We ran transition-state theory on r2SCAN+rVV10 on the reaction Hf(NMe2)4 → C8H23HfN4* + H* (by C-H scission; Hf(NMe2)4 = tetrakis(dimethylamido)hafnium) at a full inhibitor layer of acetic acid (bound by AcOH → C2H3O2* + ½ H2; 7.6 per nm²) on clean (0001) facet of Ru (1.57 nm² cell, gas at 10 Pa) (remark: not checked against measurements; a higher saddle may lie on the way; a product has no bond to the surface, and might desorb; assumes that the H is carried off; the inhibitors move aside, over an unknown barrier; with estimated vibrations) and found that its log10 of the net rate per site in s⁻¹, ignoring competing reactions (150 °C) is -30.8, its log10 of the net rate per site in s⁻¹, ignoring competing reactions (250 °C) is -26.2 and its log10 of the net rate per site in s⁻¹, ignoring competing reactions (350 °C) is -23.0.

When the reaction [C4H9O3P]H* + MoCl5 → [C4H9O3P]MoCl4* + HCl at a full inhibitor layer of butylphosphonic acid (bound by BuPO3H2 → PC4H10O3* + ½ H2; 5.9 per nm²) on clean (110) facet of Mo (1.54 nm² cell, gas at 10 Pa) is calculated with transition-state theory on r2SCAN+rVV10 (remark: not checked against measurements; each molecule is taken to wait as the bound ion; from a constrained structure, not a true saddle; the adsorbed precursor is ionized, so this holds only at about one per cell; the final products' energy is unknown; with estimated vibrations), the log10 of the net rate per site in s⁻¹, ignoring competing reactions (250 °C) is -35.3, the log10 of the net rate per site in s⁻¹, ignoring competing reactions (400 °C) is -26.3 and the log10 of the net rate per site in s⁻¹, ignoring competing reactions (550 °C) is -21.6.

When the reaction O-H* + SiMe3(OMe) → O-SiMe3* + MeOH (SiMe3(OMe) = methoxytrimethylsilane) on non-crystalline HfO2 with 6.7 surface OH groups per square nanometer (1.19 nm² cell, gas at 10 Pa) is calculated with transition-state theory on r2SCAN+rVV10 (remark: this method missed its lab check on sticking probabilities; one patch of a glass that a learned potential made), the log10 of the net rate per site in s⁻¹, ignoring competing reactions (150 °C) is -1.1, the log10 of the net rate per site in s⁻¹, ignoring competing reactions (250 °C) is -1.4, the log10 of the net rate per site in s⁻¹, ignoring competing reactions (350 °C) is -1.6 and the log10 of the net rate per site in s⁻¹, ignoring competing reactions (450 °C) is -1.8.

When the reaction O-H* + MoCl5 → O-MoCl4* + HCl at a full inhibitor layer of benzotriazole (bound by benzotriazole + OH* → C6H4N3* + H2O; 2.1 per nm²) on non-crystalline SiO2 with 4.1 surface OH groups per square nanometer (1.45 nm² cell, gas at 10 Pa) is calculated with transition-state theory on r2SCAN+rVV10 (remark: not checked against measurements; one patch of a glass that a learned potential made; the slab has a lower form; with estimated vibrations), the log10 of the net rate per site in s⁻¹, ignoring competing reactions (250 °C) is -0.1, the log10 of the net rate per site in s⁻¹, ignoring competing reactions (400 °C) is -0.2 and the log10 of the net rate per site in s⁻¹, ignoring competing reactions (550 °C) is -0.3.